Computed values

[r2SCAN with HSE06 band edges] Zn2BaO3 (space group No. 71), Ba on the Zn site (BaZn), at the defect's most favorable μ limit (remark: further charges may be stable): charge-state 0 formation energy (E_F at the VB maximum) = 2.89 eV
[r2SCAN+SOC] BiTeSe3 (space group P21/m), holes (remark: The undoped crystal's own electrons and holes change the coefficient by 10 μV/K or more up to 10²¹ per cm³ at 300 K, up to 10²¹ at 600 K and up to 10²¹ at 900 K, and the second set's often at heavier doping and lower temperature too. Those values, of which some even have their sign reversed, hang on the overlap, and on giving electrons and holes the same relaxation time. r2SCAN can close a real gap. HSE06 gives these bands no gap): Seebeck coefficient at 300 K and a carrier concentration of 1e+18 cm⁻³ = 0 μV K⁻¹, Seebeck coefficient at 300 K and a carrier concentration of 1e+19 cm⁻³ = 0 μV K⁻¹, Seebeck coefficient at 300 K and a carrier concentration of 1e+20 cm⁻³ = 1 μV K⁻¹